HSE06 run on Rb2KHoF6 [P21/c] (remark: 4f levels left out) finished: calculated direct band gap = 8.67 eV
r²SCAN+rVV10 run on C14H14CdN4O4 [Iba2] finished: mh* along b = 1.3 m_e, a-axis hole effective mass = 14 m_e, hole mass parallel to the c-axis = 29 m_e
r2SCAN run on NiRuPt₆ [C2/m] finished: Ni local moment = 1.07 Bohr magnetons, Ru local moment = 1.61 Bohr magnetons
r2SCAN run on Pt₉Zn₂In [P4/mmm] finished: magnitude of the In quadrupole coupling constant = 25.9 MHz, highest pure quadrupole resonance frequency of indium = 4.32 MHz
r2SCAN run on Sr₃Pd₂O₅ [Immm] finished: absorption cross section per particle volume (C_abs/V) for a small sphere immersed in water, 400 to 700 nm = 8.6 μm²/μm³, absorption cross section per particle volume (C_abs/V) for a small sphere immersed in water, 700 to 1350 nm = 0.51 μm²/μm³
r2SCAN run on Nd₅O₄(TeO₃)₂Cl₃ [C2/m] finished: mean Bader basin volume V_Bader of Nd = 17.0 Å^3, mean Bader basin volume V_Bader of Te = 19.3 Å^3, mean Bader basin volume V_Bader of Cl = 32.0 Å^3, mean Bader basin volume V_Bader of O = 14.8 Å^3
r²SCAN+rVV10 run on Ba₂Ag₂SeS₂ [C2/m] finished: mh* along b = 0.66 m_e, valence-band hole effective mass at an angle of 8° to a = 0.73 m_e, mh at 8° to the (001) plane normal = 2.8 m_e
r²SCAN+rVV10 run on Rb₃K₂AuBi₂ [R-3m] finished: V/N = 39.4 Å³/atom